Calculated properties

InAs (space group F-43m), in shear on (111) along [-1-12], other stresses relaxed | DFT-r2SCAN | In-As bond length (most elongated bond of this type) under a shear strain of 0%: 2.646 Å | In-As bond length (most elongated bond of this type) under a shear strain of 1.4%: 2.646 Å | In-As bond length (most elongated bond of this type) under a shear strain of 3.5%: 2.647 Å | In-As bond length (most elongated bond of this type) under a shear strain of 7%: 2.651 Å | In-As bond length (most elongated bond of this type) under a shear strain of 10.5%: 2.657 Å | In-As bond length (most elongated bond of this type) under a shear strain of 14%: 2.667 Å